First-principles data

the reaction SiHCl* → SiH* + Cl* on Mo(110) | r²SCAN+rVV10//rev-vdW-DF2 (remark: the same calculation in rev-vdW-DF2 missed its lab check; the barrier may be far too high, as the path may not begin at the reactant's lowest pose) | activation barrier relative to the adsorbed reactant: 0.49 eV
the reaction Ru(hfac)* → Ru* + hfac* on Ru(0001), hfac: hexafluoroacetylacetonate | r²SCAN+rVV10//rev-vdW-DF2 (remark: the same calculation in rev-vdW-DF2 missed its lab check; an earlier saddle may be higher) | activation barrier relative to the adsorbed reactant: 0.31 eV
reaction Al(acac)(CH3)* → Al(CH3)* + acac* on Co(0001), acac: acetylacetonate | rev-vdW-DF2 (remark: this method missed its lab check) | activation barrier relative to the adsorbed reactant: 0.99 eV
breakdown of Al(CH3)3Cl already adsorbed on rhodium (111) into Al(CH3)2Cl* and CH3* | rev-vdW-DF2 (remark: this method missed its lab check; a pose with a barely broken bond is lower; an earlier saddle may be higher) | activation barrier relative to the adsorbed reactant: 0.08 eV
the reaction (CH3)3CN* → CH3C(CH2)(CH3)N* + H* on Si-terminated tetragonal MoSi2(112) precovered with 16.9 Si per nm², 1.24 nm² cell | optB88-vdW//rev-vdW-DF2 (remark: the same calculation in rev-vdW-DF2 missed its lab check on clean surfaces' barriers; the surface itself rearranges; the layer rearranges into a lower form than its reference; the layer has a lower arrangement that the search missed; counts from the reactant's rearranged layer) | activation barrier relative to the adsorbed reactant: 1.98 eV | reverse activation barrier from the separately adsorbed products: 2.68 eV
scission of SiCl2I* into SiCl2* and I* on Si-terminated MnP-type RhSi(011) (cell axes ordered b < a < c) | r²SCAN+rVV10//rev-vdW-DF2 (remark: the same calculation in rev-vdW-DF2 missed its lab check) | activation barrier relative to the adsorbed reactant: 0.03 eV
SiH2Cl(a) → SiH2(a) + Cl(a) on the Ir(111) facet | r²SCAN+rVV10//rev-vdW-DF2 (remark: the same calculation in rev-vdW-DF2 missed its lab check; further bonds break past the saddle) | activation barrier relative to the adsorbed reactant: 0.35 eV
the reaction CH2CCHC* → CHCCHC* + H* on Ni/Si-terminated NiSi(010) (axes b < a < c) | optB88-vdW//rev-vdW-DF2 (remark: the same calculation in rev-vdW-DF2 missed its lab check; the surface itself rearranges) | activation barrier relative to the adsorbed reactant: 1.23 eV